cristobalite-like GeSe₂ (I-42d), point defect Feᵢ
functional: r2SCAN+rVV10
remark: a lower state may be missing; this charge state isn't settled
on-site magnetic moment of Fe in the +2 charge state, integrated over the PAW sphere: 3.41 μ_B
on-site magnetic moment of Fe in the +1 charge state, integrated over the PAW sphere: 2.90 μ_B
on-site magnetic moment of Fe in the -1 charge state, integrated over the PAW sphere: 2.85 μ_B
on-site magnetic moment of Fe in the -4 charge state, integrated over the PAW sphere: 3.14 μ_B

wurtzite BeO, point defect Feᵢ
functional: r²SCAN
remark: a lower state may be missing
on-site magnetic moment of Fe in the +1 charge state, integrated over the PAW sphere: 2.86 μ_B
on-site magnetic moment of Fe in the 0 charge state, integrated over the PAW sphere: 2.13 μ_B